First-principles data

r2SCAN ΔSCF on r2SCAN+rVV10 geometries predicts that a surface Ir atom (bonded to 9 Ir, and to Cl of the adsorbate; 1.2 Å below the adsorbate-free surface's top heavy atom; one of 3 alike) beside reacted GeCl4 (split into ClGe (on Ir) and 3 × Cl (on Ir)) on Ir(111)-(2×2) with 0.25 ML of O in fcc sites (surface coverage 0.98 nm⁻²) (remark: its lab check passed, but had no case like this; other products may be lower) has a binding energy of the Ir 4f7/2 photoemission line (zero at the Fermi level, calibrated using one measured line) of 60.55 eV, an iridium 4f7/2 core-electron binding energy shift (ΔCEBE) from the same level in the substrate of -0.26 eV, an initial-state Ir 4f7/2 chemical shift referenced to the substrate signal of -0.31 eV and a relaxation contribution to the Ir 4f7/2 chemical shift with respect to the substrate peak of 0.05 eV.